wurtzite gallium bismide in P6_3mc, no. 186, under an applied pressure of 2 GPa by r2SCAN => lattice parameter along the a axis 4.415 Å, unit-cell parameter c 7.274 Å, density ρ 7.537 g/cm^3, mean nearest-neighbor separation 2.709 Å, average nearest-neighbor distance at the 4-coordinate Bi site 2.712 Å
FeB-type titanium monosilicide in Pnma, no. 62, +3% (100) biaxial strain by PBEsol => N(E) within ~0.2 eV of E_F 0.328 states/eV per atom, energy difference ΔE with respect to the unstrained lattice 22.34 meV atom⁻¹, mean in-plane stress σ_∥ (positive = tensile) 8.093 GPa